Simulation summary

Within r²SCAN, a Ga atom (bonded to 5 O; 3.78 Å from the defect) at interstitial H (charge -1; as H on metal; nearest metals Ga at 1.6 Å, Zn at 2.0 Å, Ga at 2.6 Å, Zn at 3.1 Å and In at 3.2 Å) in underdense amorphous InGaZnO4 of density 5.53 g/cm³ (remark: not checked against measurements; a learned potential made the glass; usually not the lowest form at this charge; without the cell's charged background, about 0.2 eV higher per unit of positive charge; with the core hole its sign may differ) is found to have an initial-state Ga 1s binding energy relative to the average for gallium in the defect-free film of -0.40 eV and an initial-state Ga 1s core-level shift (CLS) from the same atom's binding energy in the pristine structure of -0.25 eV.

A Ga atom (bonded to 5 O; 3.87 Å from the defect) at interstitial H (charge -1; as a hydroxyl; nearest metals Ga at 2.6 Å, Ga at 2.6 Å, Ga at 2.8 Å, Ga at 2.9 Å and Ga at 3.1 Å) in a-Ga2O3 was studied in r²SCAN (remark: not checked against measurements; a learned potential made the glass; metals trap two of the electrons, and in HSE06 such forms are almost never as stable as charge +1; includes a lasting rearrangement of the glass; without the cell's charged background, about 0.2 eV higher per unit of positive charge; with the core hole its sign may differ), where its initial-state Ga 1s binding energy relative to the average for gallium in the defect-free film equals 0.10 eV and its initial-state Ga 1s core-level shift (CLS) from the same atom's binding energy in the pristine structure equals 0.07 eV.

Within r²SCAN, a Ga atom (bonded to 5 O; 3.72 Å from the defect) at interstitial H (charge +1; as a hydroxyl; nearest metals Ga at 2.4 Å, Ga at 2.4 Å, Ga at 2.9 Å, Ga at 3.1 Å and Ga at 3.7 Å) in Ga-Zn-O in the amorphous phase (Ga:Zn at. ratio 1:1) (remark: not checked against measurements; a learned potential made the glass; without the cell's charged background, about 0.2 eV higher per unit of positive charge; with the core hole its sign may differ) is found to have an initial-state Ga 1s binding energy relative to the average for gallium in the defect-free film of -0.22 eV and an initial-state Ga 1s core-level shift (CLS) from the same atom's binding energy in the pristine structure of 0.02 eV.

A Ga atom (bonded to 5 O; 3.56 Å from the defect) at interstitial H (charge -1; as H on metal; nearest metals Ga at 1.6 Å, Zn at 2.1 Å, Zn at 3.0 Å, In at 3.2 Å and Zn at 3.3 Å) in amorphous 1:1:2 indium-gallium-zinc oxide was studied in r²SCAN (remark: not checked against measurements; a learned potential made the glass; usually not the lowest form at this charge; includes a lasting rearrangement of the glass; without the cell's charged background, about 0.2 eV higher per unit of positive charge; with the core hole its sign may differ), where its initial-state Ga 1s binding energy relative to the average for gallium in the defect-free film equals 0.04 eV and its initial-state Ga 1s core-level shift (CLS) from the same atom's binding energy in the pristine structure equals 0.25 eV.